Q: What does DFT-PBEsol give for monoclinic HfTiRuPtSb2 [Cc] (+2.4% uniaxial strain along [010], other dimensions held)?
A: The lowest q = 0 optical phonon frequency ν_opt (minus sign if imaginary) is 88.84 cm^-1.

Task: estimate the DFT-HSE06 result for MgLaAg2 [R-3m].
Answer: formation energy from the elements -0.30 eV atom⁻¹

As measured, SiP (Cmc21) has a formation enthalpy of -15 kcal/mol, or -0.325 eV/atom.
Q: What does rev-vdW-DF2 give for hexagonal silicon monophosphide [P63/mmc]?
A: The formation energy from the elements is 0.07 eV atom⁻¹.

Q: What does DFT-PBEsol give for cubic ZrWMo2 [Fm-3m]?
A: The resistivity ρ at 300 K is 6.3 μΩ·cm.